DFT results

crystal & case & theory & remark & ⁶⁷Zn NQCC (C_Q) [MHz] \\
\hline
a-InGaZnO4 & Zn atom (bonded to 4 O; 3.68 Å from the defect) at interstitial H (charge -1; as a hydroxyl; nearest metals Zn at 2.2 Å, Ga at 2.4 Å, Ga at 2.6 Å, In at 2.7 Å and Ga at 3.1 Å) & LAK on r2SCAN geometries & such values missed their lab check; a learned potential made the glass; the structure isn't a minimum in HSE06; metals trap two of the electrons, and in HSE06 such forms are almost never as stable as charge +1; includes a lasting rearrangement of the glass & -12.8 \\